DFT (r2SCAN) predicts that a neutral missing oxygen atom (next to 3 Pd) in a sheet of GeO6Pd2 (27-atom cell) (remark: doubtful) has an ionization potential of 8.05 eV.

DFT-PBEsol gives tin replacing aluminum (next to 4 N) in monoclinic Al5AsN4 (Cm) (1 in 15) a substitution energy of 4.14 eV.

hybrid DFT (HSE06) predicts that Cd substituting for Tl (site 2 of 2) in SrTl2SnCl6 (R3) (1 in 8) has a calculated widest gap near the Fermi level of 2.145 eV, a calculated gap between filled and empty levels of 1.241 eV, a net spin moment of the cell of 1 μB and a largest spin moment on one atom of 0.465 μB.

WC gives lead replacing tin in hexagonal MgSnZr6 (P-6m2) (1 in 6) a density of states within about 0.4 eV of the Fermi level of 0.960 states/eV per atom.

WC predicts that tetragonal Pd2Pt3(110) (I4/mmm) (7.8 Å film) has a density of states within about 0.2 eV of the Fermi level of 1.769 states/eV per atom.

DFT-PBEsol gives tin replacing silicon in monoclinic AsS2SiY4 (P2/m) (1 in 4) a substitution energy of 0.59 eV.

hybrid DFT (HSE06) predicts that orthorhombic In6YZr5(001) (Immm) (6.7 Å film) has a density of states within about 0.2 eV of the Fermi level of 0.899 states/eV per atom.

hybrid DFT (HSE06) predicts that rhombohedral Cd3MgSTe3 (R3m) has a volume of 32.3 Å³ per atom.

DFT (r2SCAN) predicts that a neutral oxygen interstitial in rhombohedral MgNi4O8 (R-3m) (26-atom cell) (remark: doubtful: the moment doesn't fit the electron count, so bands are partly filled on this k-mesh) has a net spin moment of the cell of 3.783 μB and a largest spin moment on one atom of 1.706 μB.

HSE06+D3(BJ) predicts that an ultrathin sheet of monoclinic Nb2S8SnTi (Cm) (2 layers) has a density of states within about 0.2 eV of the Fermi level of 0.264 states/eV per atom.

DFT (r2SCAN) predicts that tetragonal C2HfTa(110) (P4/nmm) (9.0 Å film) has a density of states within about 0.2 eV of the Fermi level of 0.204 states/eV per atom.

hybrid DFT (HSE06) gives hexagonal NSbTi2 (P6_3/mmc) a calculated band gap of 0.00 eV.

DFT-PBEsol gives a (10-10) thin film of AlLa3Pd6Zn2 (about 10 Å thick (on the ordered crystal's own axes), with Sc for the outermost La) (remark: doubtful: the cells may differ in a second way, such as a distortion that only some of them made, so their differences needn't come from the stated change) a work function of 4.24 eV.

DFT (LDA) gives trigonal Au6Bi2Ge(0001) (P-3m1) (5.8 Å film) a work function of 5.24 eV.

PET-OMat-S (machine-learned potential) predicts that lead replacing niobium in Cr3Si-type Nb3Pt (1 in 24) has a substitution energy of 1.52 eV.

PET-OMat-S (machine-learned potential) predicts that tetragonal Ge2IrTi2(100) (P4/mnc) (9.6 Å film) has a surface energy of 1.40 J/m².

SOGGA predicts that neutral aluminum on the zinc site in triclinic Al4Mg5Zn4 (P-1) (26-atom cell) has a density of states within about 0.4 eV of the Fermi level of 0.405 states/eV per atom.

DFT (r2SCAN) predicts that monoclinic PdZn3 (C2/m) has a density of states within about 0.4 eV of the Fermi level of 0.272 states/eV per atom.

SCAN predicts that CaYNi2As2 (P-3m1) has a density of states within about 0.4 eV of the Fermi level of 0.487 states/eV per atom.

DFT (r2SCAN) predicts that a neutral missing cadmium atom (site 2 of 2) in tetragonal Cd4Te5Zn (I-4m2) (30-atom cell) has a mean outward shift of the defect site's first shell of neighbours of -0.211 Å and a largest shift of a host atom of 0.256 Å.

DFT (r2SCAN) predicts that selenium replacing tellurium (site 2 of 2) in monoclinic CdCu2SSnTe3 (Cm) (1 in 12) has a calculated widest gap near the Fermi level of 0.379 eV and a calculated gap between filled and empty levels of 0.161 eV.

hybrid DFT (HSE06) predicts that rhombohedral Mo3Ta4(11-20) (R3m) (6.8 Å film) has a work function of 4.79 eV.

DFT-PBEsol predicts that monoclinic BaSnSrTe3 (C2) has an energy of mixing from Ba2SnTe3 and Sr2SnTe3 in the C2/c structure of 9.843 meV/atom and a hole mass (harmonic mean over directions) of 0.532 m_e.

SOGGA predicts that tetragonal Bi2NiO6(001) (P4_2/mnm) (4.9 Å film) has a work function of 5.11 eV.

HSE06+SOC predicts that trigonal I6MnSbTl (P312) has a calculated widest gap near the Fermi level of 2.474 eV, a calculated gap between filled and empty levels of 2.474 eV, a largest spin moment on one atom of 4.542 μB and a largest orbital moment on one atom, in size of 0.012 μB.

DFT (LDA) gives Ag substituting for Ta in wolframite-type GaTaO4 (P2/c) (1 in 8) (remark: doubtful: it includes the strain energy of another functional's geometry) a substitution energy of 12.95 eV.

DFT-PBEsol predicts that rhombohedral CdInSbSe (R3m) has a calculated band gap of 0.00 eV.

DFT (r2SCAN) gives a neutral missing oxygen atom (site 4 of 5) in monoclinic NbO12Ti5 (C2/m) (36-atom cell) a density of states within about 0.4 eV of the Fermi level of 0.486 states/eV per atom.

DFT-PBEsol gives rhombohedral Co2NbNi(0001) (R-3m) (18.5 Å film) a net magnetic moment of 0.23 μB per atom.

LDA (VWN) predicts that S substituting for C in Ti2C (Fd-3m) (25% S) has a density of states within about 0.4 eV of the Fermi level of 0.852 states/eV per atom.

r²SCAN+D3(BJ) predicts that iridium replacing gallium in rhombohedral gallium monosulfide (GaS) (R-3m) (1 in 14) has a lattice constant a of 3.605 Å, a lattice constant c of 22.96 Å, a mean distance from the doped site to its 4 nearest neighbours of 2.325 Å and a change in volume per atom of -0.204 %.

rVV10 gives neutral tungsten on the tantalum site in monoclinic O4TaW (Cm) (36-atom cell) a density of states within about 0.4 eV of the Fermi level of 0.300 states/eV per atom.